Simulation summary

ordered InP<sub>0.75</sub>Sb<sub>0.25</sub> (space group P3m1)
functional: MACE-MPA-0 (machine-learned potential)
softest optical mode frequency at q = 0 (negative if unstable): 34.18 cm-1

Ca<sub>2</sub>La<sub>4</sub>CoNi<sub>3</sub> (space group Cm)
functional: PET-OMat-S (machine-learned potential)
V/N: 26.5 Å³ per atom

Ta<sub>2</sub>V<sub>3</sub> (space group Fmmm), 4 GPa
functional: SevenNet-0 (machine-learned potential)
remark: without LO-TO splitting
highest phonon wavenumber at q = 0 (without LO–TO splitting): 265 cm-1

Hf2Pt2ZnHg (space group C2/m), -0.8% biaxial strain in the (001) plane
functional: SevenNet-l3i5 (machine-learned potential)
remark: without LO-TO splitting
highest phonon wavenumber at q = 0 (without LO–TO splitting): 197 cm-1

Sc2Fe3Ir (space group R-3m)
functional: SevenNet-l3i5 (machine-learned potential)
elastic constant C<sub>44</sub>: 51.88 GPa
Poisson's ratio (Voigt–Reuss–Hill average): 0.318
v<sub>L</sub> (polycrystal): 4.958 km/s
polycrystalline shear wave velocity: 2.561 km/s
Debye temperature from elastic wave velocities: 348.2 K

Ag2ZnGeS4 (space group I-42m)
functional: PBEsol
hole conductivity effective mass (directional harmonic mean): 0.242 m_0
isotropic shear modulus μ (Hill approximation): 21.83 GPa
Young's modulus (Voigt–Reuss–Hill average): 59.34 GPa
elastic constant C<sub>11</sub>: 82.79 GPa
elastic constant C<sub>12</sub>: 59.17 GPa

B<sub>2</sub>Al<sub>2</sub>NP<sub>3</sub> (space group C2)
functional: PET-OMat-S (machine-learned potential)
V/N: 13.4 Å³ per atom

ordered Mg<sub>0.5</sub>Hg<sub>0.5</sub>Te (space group I-42d)
functional: r2SCAN
remark: without LO-TO splitting
highest phonon wavenumber at q = 0 (without LO–TO splitting): 255 cm-1

Ta<sub>3</sub>Al<sub>5</sub> (space group Fmm2)
functional: AM05
density of electronic states g(E) within roughly 0.2 eV on either side of the Fermi level: 0.624 states/eV per atom

tetragonal SiS<sub>2</sub>, -0.8% isotropic strain within the (001) plane
functional: HSE06
calculated band-gap energy: 4.15 eV

SnAu2InSb2 (space group P-4m2)
functional: PET-OMat-S (machine-learned potential)
remark: doubtful: the cell is unstable against strain in DFT
bulk modulus: 66 GPa

Rh4Sn3Pb5 (space group P-43m)
functional: PBEsol
softest optical mode frequency at q = 0 (negative if unstable): 48.86 cm-1

ordered Sr<sub>0.5</sub>Ca<sub>0.5</sub>TiO<sub>3</sub> (space group R3)
functional: r2SCAN
ρ: 4.206 g/cc
average nearest-neighbor distance ⟨d<sub>NN</sub>⟩: 1.981 Å
a-axis length: 5.332 Å
c-axis lattice parameter: 15.37 Å
average nearest-neighbor distance around Ca (CN = 6): 2.348 Å
average nearest-neighbor distance around Sr (CN = 6): 2.517 Å

Ba2Ag2O3 (space group C2/m)
functional: PBEsol
remark: doubtful
hole conductivity effective mass (directional harmonic mean): 1.763 m_0

Y<sub>2</sub>Cu<sub>2</sub>Sn (space group P2/m)
functional: PBEsol
density of electronic states g(E) within roughly 0.4 eV on either side of the Fermi level: 0.664 states/eV per atom

hexagonal Au1 N2 Ti3 (space group P6_3/mmc)
functional: HSE06
remark: doubtful: it includes the strain energy of another functional's geometry
E<sub>form</sub>: -1.38 eV atom⁻¹

trigonal Ag1 Cl6 Cs2 Ir1 (space group P-3m1)
functional: LDA
calculated band-gap energy: 1.64 eV

ordered Mg<sub>0.25</sub>Cd<sub>0.75</sub>O (space group P-43m)
functional: PBEsol
softest optical mode frequency at q = 0 (negative if unstable): 76.39 cm-1

SrYAgSe<sub>3</sub> (space group Cmcm)
functional: LDA
calculated band-gap energy: 1.31 eV

FeB (space group Cmcm), [100], [001] shear strain component = +2.25%
functional: HSE06
remark: doubtful: the cell isn't fully relaxed; without LO-TO splitting
highest phonon wavenumber at q = 0 (without LO–TO splitting): 856 cm-1

Cd5Hg2S6Se (space group Imm2), -2% uniaxial strain along [100]
functional: HSE06
a-axis length: 4.112 Å
b lattice parameter: 4.193 Å
c-axis lattice parameter: 42.12 Å
ρ: 5.646 g/cc
average nearest-neighbor distance ⟨d<sub>NN</sub>⟩: 2.555 Å
distance from selenium to the closest atom in its first coordination shell: 2.636 Å

Cs2WO2S2 (space group C2/c), -1.5% biaxial strain in the (001) plane
functional: PBEsol
ε<sub>s</sub>: 6.2

LuCuO<sub>2</sub> (space group P6<sub>3</sub>/mmc)
functional: r2SCAN
m<sub>e</sub>*: 0.68 m_0

TaW5 (space group P-3m1)
functional: r2SCAN
E<sub>form</sub>: -0.07 eV atom⁻¹

Ga<sub>3</sub>PAsSb (space group Cm)
functional: PBEsol
V/N: 23.6 Å³ per atom

KBeAs (space group P-6m2)
functional: QSGW
calculated band-gap energy: 2.23 eV

Al<sub>3</sub>PAs<sub>2</sub> (space group P3m1)
functional: PET-OMAD-S (machine-learned potential)
softest optical mode frequency at q = 0 (negative if unstable): 59.95 cm-1
direction-averaged lattice contribution to the thermal conductivity at 300 K: 43.27 W/mK
lattice thermal conductivity perpendicular to the c axis at 300 K: 48.05 W/mK
lattice thermal conductivity parallel to c (300 K): 33.71 W/mK
isotropic average of the lattice thermal conductivity tensor at 300 K in the absence of isotopic disorder: 43.27 W/mK

In<sub>3</sub>Ga<sub>3</sub>As<sub>4</sub>P<sub>2</sub> (space group P3m1)
functional: PBEsol
softest optical mode frequency at q = 0 (negative if unstable): 31.58 cm-1
direction-averaged lattice contribution to the thermal conductivity at 300 K: 13.66 W/mK
lattice thermal conductivity perpendicular to the c axis at 300 K: 15.70 W/mK
isotropic average of the lattice thermal conductivity tensor at 300 K in the absence of isotopic disorder: 13.76 W/mK

SrCaAuGa (space group R3m)
functional: r²SCAN+rVV10
calculated band-gap energy: 0.00 eV

SrCaAuAs (space group F-43m), lattice fixed to that of SrCaAuSb
functional: GW (G0W0 from HSE06)
calculated band-gap energy: 0.71 eV

DyNi4Sn (space group Cmmm)
functional: PBEsol+DMFT
maximum long-time d-shell magnetic moment in the paramagnetic phase: 0.085 μ_B
maximum instantaneous local moment of a d shell: 1.005 μ_B
quasiparticle mass enhancement 1/Z: 1.414

Sc2Se (space group P-3m1)
functional: PBEsol
ρ<sub>ab</sub> (phonon-limited, 300 K): 72.03 μΩ cm
phonon-induced electrical resistivity in the c direction at 300 K: 65.15 μΩ cm
e-ph coupling constant: 0.283
electronic mean free path ℓ at 300 K: 3.214 nm